First-principles data

[PBEsol+D3] Na2AgTlF6 (R3), point defect Tl_{i}^{0}, 30-atom supercell, elemental reference states (remark: doubtful: it includes the strain energy of another functional's geometry): formation enthalpy = 0.26 eV
[r²SCAN] TiAl5 (Cmmm), point defect V_{Al}^{0} (site 1 of 3), 36-atom supercell, Al-rich conditions: formation enthalpy = 1.31 eV
[vdW-DF] Sr2CaGa2Ge2 (Immm), point defect V_{Ca}^{0}, 35-atom supercell, elemental reference states (remark: doubtful: it includes the strain energy of another functional's geometry): formation enthalpy = 2.33 eV
[HSE06] WMo3P6As2 (Cm), point defect As_{Mo}^{0} (site 3 of 3), 36-atom supercell, elemental reference states (remark: doubtful: it includes the strain energy of another functional's geometry): formation enthalpy = 4.09 eV
[LDA] Y2ZnAl (Fm-3m), point defect Zn_{Al}^{0}, 32-atom supercell, elemental reference states (remark: doubtful: it includes the strain energy of another functional's geometry): formation enthalpy = 0.30 eV
[r2SCAN+D3(BJ)-ATM] NaBaBO3 (C2/m), point defect V_{Na}^{0} (site 2 of 2), 48-atom supercell, elemental reference states: formation enthalpy = 4.33 eV
[MACE-MPA-0 (machine-learned potential)] Sc3Ir2Sn (P4/mmm), point defect Sn_{Ir}^{0}, 24-atom supercell, elemental reference states: formation enthalpy = 1.45 eV
[HSE06] HfZr2B6 (P-31m), neutral Zr vacancy, 27-atom cell, from the pure elements (remark: doubtful: it includes the strain energy of another functional's geometry): formation enthalpy = 6.24 eV